Computed values

r²SCAN+rVV10 with HSE06 band edges predicts that Y₂C(0001)/Te(10-10) (remark: this method failed a lab check: a barrier's change between two metals on one substrate) has a Φ_Bn of 0.481 eV and a Φ_Bp of -0.0696 eV.
r²SCAN+rVV10 with HSE06 band edges gives single-layer HfSe₂ on an AuIn₂(111) electrode (remark: this method failed a lab check: a barrier's change between two contacts, against spectra) a Φ_Bn of 0.218 eV and a Φ_Bp of 0.918 eV.
r²SCAN+rVV10 gives R-3 NaBiO3(0001) on P63/mmc MoS2(0001) a work of separation of 0.327 J/m², a minimum distance across the interface d_min of 2.99 Å and an interface dipole potential of -0.693 eV.
HSE06 with r²SCAN's spin-orbit shift gives a HfS₂/PtTeS heterobilayer a theoretical band gap E_g of the bottom layer of 1.23 eV and a theoretical band gap E_g of the top layer of 2.01 eV.
r²SCAN+rVV10 with HSE06 band edges gives the InGaP₂(100) [zincblende (110)]/KNdS₂(10-14) interface (remark: 4f levels left out) a valence band offset of the film with respect to the substrate of 1.40 eV and a conduction band offset of the film with respect to the substrate of 0.110 eV.
r²SCAN+rVV10 with HSE06 band edges gives the interface between Al(111) and LiF(110) (rock salt structure) a Φ_Bn of 4.52 eV.
r²SCAN+rVV10 with HSE06 band edges predicts that P63/mmc Pt2B(0001) on Cmc21 Rb2Se3(110) (remark: this method failed a lab check: a barrier's change between two metals on one substrate) has a Φ_Bn of 0.807 eV and a Φ_Bp of 0.737 eV.
r²SCAN+rVV10 with HSE06 band edges predicts that Ir(111) on BaF2(110) (fluorite structure) has a Φ_Bn of 4.35 eV.
r²SCAN+rVV10 with HSE06 band edges gives the HfSe₃(001)/CuGaS₂(110) interface a valence band offset of the film with respect to the substrate of 0.480 eV and a conduction band offset of the film with respect to the substrate of -0.878 eV.
r²SCAN+rVV10 gives a TeO₃(0001)/Ba₂PCl(0001) stack, fit 2 a work of separation of 1.71 J/m².
r²SCAN+rVV10 predicts that an In(101)/TaN(11-20) [P-6m2] stack, fit 2 has a work of separation of 2.29 J/m², a minimum distance across the interface d_min of 2.27 Å and an interfacial contact potential of -0.715 eV.
r²SCAN+rVV10 gives a Pt(100)/ZrPtGe(100) stack a work of separation of 5.51 J/m², a minimum distance across the interface d_min of 2.50 Å and an interfacial contact potential of 2.15 eV.
r²SCAN+rVV10 predicts that a FeB(210)/NaCl(100) stack has a minimum distance across the interface d_min of 2.76 Å and an interface dipole potential of 1.31 eV.
r²SCAN+rVV10 predicts that a Ge(100)/As₂Te₃(100) stack has a work of separation of 0.778 J/m², a minimum distance across the interface d_min of 2.34 Å and an interface dipole potential of 0.263 eV.
r²SCAN+rVV10 predicts that a CaGa₄O₇(110)/Ba₃As₂O₈(0001) stack has a work of separation of 0.975 J/m², a minimum distance across the interface d_min of 1.87 Å and an interface dipole potential of 1.95 eV.
r²SCAN+rVV10 gives a CaPdF₆(01-12)/Cu₃VSe₄(110) stack a work of separation of 0.605 J/m², a minimum distance across the interface d_min of 1.94 Å and an interface dipole potential of 1.81 eV.